DFT results

crystal	space group	functional	density [g/cm³]	energy above competing phases [meV/atom]	cohesive energy [eV/atom]
RhInF₆	R3̄	r²SCAN	5.27	19	3.90